With r2SCAN, we obtain for the Σ33 (714)[11-2] symmetric tilt grain boundary in bcc Ta (remark: this method missed its lab check) a grain boundary energy of 1.408 J/m² and an excess volume per area of 0.26 Å. Calculations on the asymmetrical 33° grain boundary (1̄ 4̄ 5 14)/(1̄ 5̄ 6 13) of hcp Ru with RPBE (remark: not checked against measurements) yield a grain boundary energy of 2.04 J/m². With r2SCAN, we obtain for the Σ33 (225)[1-10] symmetric tilt grain boundary in fcc Cu (remark: this method missed its lab check; may include another fault beside the boundary; a lower structure may exist; may depend on the cell's size) a grain boundary energy of 0.683 J/m² and an excess volume per area of 0.17 Å. Calculations on a Σ9 [11̄0] (11 11 1̄)//(1̄1̄1) asymmetrical tilt boundary in FCC Ir with RPBE (remark: the same calculation in r2SCAN missed its lab check) yield a grain boundary energy of 1.368 J/m². Calculations on the Σ11 (113)[1-10] symmetric tilt grain boundary in bcc Mo with r2SCAN (remark: this method missed its lab check) yield a grain boundary energy of 2.032 J/m² and an excess volume per area of 0.28 Å. With HSE06, we obtain for the Σ99 (557)[1-10] symmetric tilt grain boundary in diamond-cubic C (remark: not checked against measurements; a lower structure may exist) a grain boundary energy of 2.704 J/m². Calculations on the Σ3 (110) twist grain boundary in rock-salt TiN with PBEsol (remark: not checked against measurements) yield a grain boundary energy of 2.748 J/m². Calculations on the Σ99 [11̄0](557) symmetrical tilt boundary of an FCC Rh bicrystal with PBEsol (remark: the same calculation in r2SCAN missed its lab check) yield a grain boundary energy of 1.324 J/m². Calculations on the (-201) twin boundary in monoclinic HfO2 with PBEsol (remark: not checked against measurements) yield a grain boundary energy of 1.520 J/m². With r2SCAN, we obtain for the (505̄4)-twin boundary in WC-prototype TaN (remark: not checked against measurements; a lower structure may exist) a grain boundary energy of 2.505 J/m² and an excess volume per area of 0.55 Å. With PBEsol, we obtain for the Σ13 (31-40) twin boundary in WC-type WC (remark: not checked against measurements) a grain boundary energy of 3.310 J/m². With r2SCAN, we obtain for the Σ51 (551)[1-10] symmetric tilt grain boundary in fcc Au (remark: this method missed its lab check; a lower structure may exist) a grain boundary energy of 0.322 J/m² and an excess volume per area of 0.27 Å. Calculations on the Σ3 (0001) twin boundary in corundum Al2O3 with HSE06 (remark: not checked against measurements) yield a grain boundary energy of 0.721 J/m². Calculations on the Σ75 (7-51)[11-2] symmetric tilt grain boundary in CsCl-type RuAl with r2SCAN (remark: not checked against measurements) yield a grain boundary energy of 1.726 J/m² and an excess volume per area of 0.32 Å. Calculations on the (312) twin boundary in θ-CuAl2 with r2SCAN (remark: not checked against measurements; may include another fault beside the boundary) yield a grain boundary energy of 0.327 J/m² and an excess volume per area of -0.02 Å. With RPBE, we obtain for the asymmetric 33.6° grain boundary (-2 -13 5)/(-3 -3 2) (Σ33) in CsCl-type OsAl (remark: not checked against measurements) a grain boundary energy of 1.4 J/m². With PBEsol, we obtain for the Σ25 (534)/[112̄] symmetric tilt boundary in a bcc W bicrystal (remark: the same calculation in r2SCAN missed its lab check) a grain boundary energy of 2.437 J/m². With PBEsol, we obtain for the Σ49 (9-14)[11-2] symmetric tilt grain boundary in fcc Al (remark: the same calculation in r2SCAN missed its lab check) a grain boundary energy of 0.605 J/m². With RPBE, we obtain for the asymmetric (9 1̄ 2)/(0 1 5̄) grain boundary with a misorientation of 91° in C11b MoSi₂ (remark: not checked against measurements) a grain boundary energy of 2.01 J/m². Calculations on the Σ11 (113)[1-10] symmetric tilt grain boundary in rock-salt TiC with RPBE (remark: not checked against measurements) yield a grain boundary energy of 1.155 J/m². Calculations on the asymmetric 43.2° grain boundary (5 -8 4)/(-10 -2 1) (Σ35) in CsCl-type RhAl with RPBE (remark: not checked against measurements) yield a grain boundary energy of 1.47 J/m². Calculations on the β-Sn (503)[010] symmetric tilt grain boundary with r2SCAN (remark: this method missed its lab check; r2SCAN puts another bulk phase lower; may depend on the cell's size; the boundary is a wide layer; sensitive to the k-points) yield a grain boundary energy of 0.214 J/m² and an excess volume per area of 0.09 Å. Calculations on the asymmetric 21.8° grain boundary (1 -5 3)/(1 -17 5) (Σ21) in fluorite NiSi2 with RPBE (remark: not checked against measurements) yield a grain boundary energy of 0.88 J/m². With RPBE, we obtain for the (11-26) twin boundary in WC-type MoP (remark: not checked against measurements) a grain boundary energy of 1.746 J/m². With r2SCAN, we obtain for the Σ7 (21-30)[0001] symmetric tilt grain boundary in hcp Zr (remark: this method missed its lab check; r2SCAN puts another bulk phase lower; a lower structure may exist; may depend on the cell's size) a grain boundary energy of 0.507 J/m² and an excess volume per area of 0.02 Å. With PBEsol, we obtain for the Σ5 (310)[001] symmetric tilt grain boundary in CsCl-type IrAl (remark: not checked against measurements) a grain boundary energy of 1.344 J/m². Calculations on the asymmetrical 70° grain boundary (1̄ 4̄ 5 14)/(3 2̄ 1̄ 0) of hcp Zn with r2SCAN (remark: not checked against measurements; a lower structure may exist; may depend on the cell's size) yield a grain boundary energy of 0.31 J/m². With r2SCAN, we obtain for the Σ3 (112)[1-10] symmetric tilt grain boundary (coherent twin) in bcc Nb (remark: this method missed its lab check) a grain boundary energy of 0.239 J/m² and an excess volume per area of 0.03 Å. With r2SCAN, we obtain for the Σ59 (553)[1-10] symmetric tilt grain boundary in rock-salt TaC (remark: not checked against measurements) a grain boundary energy of 2.18 J/m² and an excess volume per area of 0.29 Å. With r2SCAN, we obtain for the asymmetric 47° (1̄ 0 1)/(0 0 1̄) bicrystal boundary in NiSi (MnP prototype) (remark: not checked against measurements; may depend on the cell's size) a grain boundary energy of 0.76 J/m². With RPBE, we obtain for hcp-Hf symmetric tilt GB, GB plane (112̄3), tilt axis [11̄00] (remark: the same calculation in r2SCAN missed its lab check; the boundary is a wide layer) a grain boundary energy of 0.877 J/m². Calculations on the asymmetric 40.5° grain boundary (5 -14 3)/(-5 -13 6) (Σ23) in CsCl-type ScAl with r2SCAN (remark: not checked against measurements; may depend on the cell's size) yield a grain boundary energy of 0.73 J/m².